Computed values

Within r²SCAN + Boltzmann transport, CaCu5-type Cu5Y (remark: this method missed its lab check) is found to have an electron-phonon resistivity at 373 K along [100] of 15.5 μΩ-cm, a phonon-limited electrical resistivity along c at 373 K of 7.08 μΩ-cm and a directionally averaged electron-phonon resistivity at 373 K of 11.1 μΩ-cm. Within harmonic transition-state theory on RPBE//rev-vdW-DF2, CN* → C* + N* on the Si-terminated (110) surface of Mo5Si3 is found to have a log10(kf/s⁻¹) at 200 °C of -10.8, a log10(kf/s⁻¹) at 300 °C of -6.7, a log10(kf/s⁻¹) at 400 °C of -3.8 and a base-10 logarithm of the per-site reverse rate constant in s⁻¹ at 300 °C and unit coverages of -3.4. CH3CH2CHC* on TiSi2(131) (C54 phase, Si/Ti termination, cell with a < b < c) was studied in optB88-vdW//rev-vdW-DF2 (remark: the same calculation in rev-vdW-DF2 missed its lab check), where its formation energy referenced to gas-phase CH4 and H2 equals 2.61 eV. Within PBEsol, the step along [1-11] on the (110) surface of WSi2 (C11b structure, unreconstructed, one layer high, from the vicinal (2 1 -1) surface with terraces 5.9 Å wide, third lowest-energy edge termination in PBEsol at midway chemical potentials, whose least coordinated atom is W with 5 neighbours, with 1 fewer Si atom per period than the crystal and its terraces would have, for the W atom with 8 neighbours within 3.13 Å) is found to have a displacement u⊥ from the bulk lattice site (normal to the vicinal plane, positive outwards) of -0.07 Å, an average relative bond-length change Δd/d_bulk of -0.9 % and a centre of the occupied d band (εd − EF) of -2.42 eV. Within HSE06, interstitial O next to interstitial O in α-Al2O3 (R-3c) (charge +2, spin 1, about C1 symmetry, nucleus: O with 1 O at 1.38 Å and 2 Al at 1.84 to 1.85 Å, part of the defect, 2.07 Å from the atom with the most spin) is found to have a p contribution to the site's PAW-sphere spin magnetisation of 0.188 electrons. Within r²SCAN+rVV10, a Pca2_1 Hf0.5Zr0.5O2(001) ferroelectric capacitor with RhAl(110) top and bottom electrodes in short circuit (8 cation planes thick, ordered alloy, CsCl-type RhAl strained to fit the film, abrupt single-domain model, polarization counted from cubic fluorite, polarized from bottom to top, with one O vacancy in the outermost layer at the bottom interface, one per 79 Å², neutral cell, planes counted from the interface that the polarization points away from) (remark: not checked against measurements) is found to have a defect-induced band shift in cation layer 1 with respect to the Fermi level of -0.10 eV, a defect-induced band shift in cation layer 2 with respect to the Fermi level of -0.08 eV, a defect-induced band shift in cation layer 3 with respect to the Fermi level of -0.07 eV, a defect-induced band shift in cation layer 4 with respect to the Fermi level of -0.04 eV, a defect-induced band shift in cation layer 5 with respect to the Fermi level of -0.02 eV and a defect-induced band shift in cation layer 6 with respect to the Fermi level of -0.01 eV. An N atom (bonded to 2 C, and to Zr of the surface) of intact adsorbed pyridine on hydroxyl-covered monoclinic ZrO2(-111) with a bridging OH density of 4.5 × 10¹⁴ cm⁻² (adsorbed at a surface density of 0.75 × 10¹⁴ per cm²) was studied in PBEsol ΔSCF on r²SCAN+rVV10 geometries (remark: not checked against measurements), where its core-level N 1s binding-energy shift (relative to N bonded to 2 C in gaseous pyridine) equals -0.12 eV. A pair made of substitutional magnesium on the zinc site and a missing zinc atom in GaInO4Zn (P2/m) (Ga and Zn ordered in rows, charge -1, spin 1/2, about C1 symmetry, nucleus: O with 3 In at 2.09 to 2.10 Å, 3.08 Å from the atom with the most spin) was studied in r²SCAN on HSE06 geometries (remark: this charge is never the stable one), where its nuclear quadrupole coupling constant of ¹⁷O equals 2.84 MHz and its spin density integrated over the atom's Voronoi cell equals 0.074 electrons. Substitutional gallium on the silicon site in 4H-CSi (4H, hexagonal silicon site, -1 charge state, defect density 1e20 cm⁻³, electron-phonon scattering neglected, relaxation time approximation at 300 K) was studied in HSE06 (partly with r²SCAN force constants) + T-matrix and Boltzmann transport (remark: the same calculation in r2SCAN missed its lab check on dopants that give free carriers; the defect's scattering is probably a little low; from a small supercell, whose images affect the defect strongly), where its vibrational frequency below which modes carry 50% of the phonon heat flux equals 2.7 THz and its phonon mean free path at 50% cumulative thermal conductivity equals 1300 nm. Molybdenum in an interstitial position in c-Si (charge-state-specific ground-state geometry) was studied in DD-r²SCAN, where its relaxation volume of the defect with charge +1, electron chemical potential at the VBM equals 5.2 Å³, its Ω_rel for q = +1 with EF at the conduction-band minimum equals 2.5 Å³, its gradient of formation energy against tensile biaxial strain, (001) plane, charge +1, p-type limit (EF at VBM) equals -41 meV/%, its minimum ∂E_form/∂ε over orientations, uniaxial tension along [110] with lateral relaxation, charge state +1, Fermi level at Ev equals -19 meV/% and its strain coefficient of the formation energy (tension positive) for uniaxial loading along [110] with free lateral relaxation, most positive over orientations, charge +1, Fermi level at EV equals -19 meV/%. Substitutional antimony on the phosphorus site in ordered InAs0.25P0.75 (P-43m) (ordered compound, μi set to the pure elements) was studied in r²SCAN+rVV10 with HSE06 band edges (remark: not checked against measurements), where its formation energy with the Fermi level at midgap equals 0.57 eV and its ground-state defect charge for EF − EV = Eg/2 equals 0.00 e. N2H4 adsorbed on Ru(0001) precovered with 1.9 acac per nm² (1.59 nm² cell, acac: acetylacetonate) was studied in optB88-vdW//rev-vdW-DF2 (remark: the same calculation in rev-vdW-DF2 missed its lab check on clean surfaces; the clean surface's cell may differ in width), where its change in adsorption energy relative to the clean surface (positive = weaker binding) equals -0.64 eV.